Simulation summary

r²SCAN predicts that the point defect Au<sub>Ni</sub> in L12 trinickel aluminide (1 of 24 replaced) has a DOS near E<sub>F</sub> (about ±0.4 eV) of 0.604 states/eV per atom, a spin polarization near the Fermi level of -51.64 %, a net spin magnetisation per cell of 6.627 μ_B and a largest on-site spin moment of 0.407 μ_B.

PBEsol gives the point defect Nb<sub>Sc</sub> in ScCuIn in P6<sub>3</sub>/mmc (1 of 12 replaced) a DOS near E<sub>F</sub> (about ±0.4 eV) of 0.649 states/eV per atom.

vdW-DF2 gives TaNb<sub>2</sub>MoGe<sub>8</sub> in Pm a DOS near E<sub>F</sub> (about ±0.4 eV) of 0.542 states/eV per atom.

HSE12s predicts that the point defect Ni<sub>Cu</sub> in Rh<sub>2</sub>CuSi in Fm-3m (1 of 8 replaced) has a DOS near E<sub>F</sub> (about ±0.4 eV) of 0.245 states/eV per atom, a spin polarization near the Fermi level of -24.00 %, a net spin magnetisation per cell of 3.087 μ_B and a largest on-site spin moment of 1.498 μ_B.

LDA gives the neutral point defect V<sub>Ca</sub> in CaZnGe in P6<sub>3</sub>/mmc (calculated in a cell of 24 atoms) a DOS near E<sub>F</sub> (about ±0.4 eV) of 0.388 states/eV per atom.

vdW-DF-cx gives the point defect Nb<sub>W</sub> in TaWS<sub>4</sub> in P-6m2 (1 of 4 replaced) a DOS near E<sub>F</sub> (about ±0.4 eV) of 0.462 states/eV per atom.

r²SCAN predicts that the point defect Bi<sub>W</sub> in alpha-tungsten diphosphide (1 of 12 replaced) has a DOS near E<sub>F</sub> (about ±0.4 eV) of 0.334 states/eV per atom.

r²SCAN predicts that In substituting for Ge (site 4 of 12) in SnGe6Si in Cm (1 in 36) has a DOS near E<sub>F</sub> (about ±0.4 eV) of 0.089 states/eV per atom.

HSE06 gives the point defect Hf<sub>Ca</sub> (14-fold site) in Ca<sub>3</sub>Pd<sub>2</sub> in R-3 (1 of 18 replaced) a DOS near E<sub>F</sub> (about ±0.4 eV) of 0.377 states/eV per atom.

HSE03 predicts that Pd<sub>3</sub>In in Pm-3m has a DOS near E<sub>F</sub> (about ±0.4 eV) of 0.575 states/eV per atom.

PBEsol gives the point defect Ag<sub>Ir</sub> in Ca<sub>3</sub>Ir<sub>4</sub>Si<sub>4</sub> in I-42m (1 of 12 replaced) a DOS near E<sub>F</sub> (about ±0.4 eV) of 0.328 states/eV per atom.

r²SCAN+rVV10 predicts that a vanadium substitutional on Ti in TiWCo<sub>4</sub> in P-6m2 (1 of 6 replaced) has a DOS near E<sub>F</sub> (about ±0.4 eV) of 1.110 states/eV per atom, a spin polarization near the Fermi level of -28.08 %, a net spin magnetisation per cell of 42.09 μ_B and a largest on-site spin moment of 1.777 μ_B.

vdW-DF-cx gives CaCo<sub>2</sub>Ga<sub>3</sub> in Cmcm a DOS near E<sub>F</sub> (about ±0.4 eV) of 0.691 states/eV per atom.

HSE06 gives the point defect Si<sub>B</sub> in BaScB<sub>2</sub>O<sub>6</sub> in R-3 (1 of 8 replaced) a DOS near E<sub>F</sub> (about ±0.4 eV) of 0.311 states/eV per atom.

r²SCAN predicts that LaPtGaN in P4/nmm has a DOS near E<sub>F</sub> (about ±0.4 eV) of 0.315 states/eV per atom.

HSE06 predicts that TaMo<sub>4</sub>CN<sub>4</sub> in P3m1 has a DOS near E<sub>F</sub> (about ±0.4 eV) of 0.327 states/eV per atom.

r²SCAN+D3(BJ) gives the point defect Na<sub>Hf</sub> (site 3 of 3) in Hf<sub>5</sub>Ti<sub>2</sub>C<sub>7</sub> in P-1 (1 of 10 replaced) a DOS near E<sub>F</sub> (about ±0.4 eV) of 0.254 states/eV per atom.

r²SCAN gives the neutral point defect Cu<sub>i</sub> in SrPtCuAs<sub>2</sub> in P4/nmm (calculated in a cell of 30 atoms) a DOS near E<sub>F</sub> (about ±0.4 eV) of 0.250 states/eV per atom.

HSE12s gives the point defect Cd<sub>Ti</sub> (site 2 of 2) in titanium trialuminide in I4/mmm (12.5% Cd doping) a DOS near E<sub>F</sub> (about ±0.4 eV) of 0.270 states/eV per atom.

optB86b-vdW predicts that the point defect Sn<sub>Al</sub> (2-fold site) in BaMn<sub>2</sub>Al<sub>9</sub> in P6/mmm (11.1% Sn doping) has a DOS near E<sub>F</sub> (about ±0.4 eV) of 0.498 states/eV per atom, a spin polarization near the Fermi level of -30.62 %, a net spin magnetisation per cell of 2.234 μ_B and a largest on-site spin moment of 1.128 μ_B.

vdW-DF3-opt1 predicts that D024 ZrPd3 in P63/mmc has a DOS near E<sub>F</sub> (about ±0.4 eV) of 0.206 states/eV per atom.

PBEsol gives CaScHf2N4 in Imma a DOS near E<sub>F</sub> (about ±0.4 eV) of 0.164 states/eV per atom.

vdW-DF3-opt2 gives the neutral point defect Ni<sub>Ru</sub> in RuNiCu<sub>2</sub>Al<sub>4</sub> in Amm2 (calculated in a cell of 32 atoms) a DOS near E<sub>F</sub> (about ±0.4 eV) of 0.330 states/eV per atom.

SOGGA11 predicts that Cr substituting for Fe (next to 2 Co, 4 Fe, 2 Ni and 4 Pt) in Fe6Co3Pt4Ni3 in Cmmm (1 in 12) (remark: doubtful) has a DOS near E<sub>F</sub> (about ±0.4 eV) of 0.993 states/eV per atom, a spin polarization near the Fermi level of -43.52 %, a net spin magnetisation per cell of 43.88 μ_B and a largest on-site spin moment of 2.785 μ_B.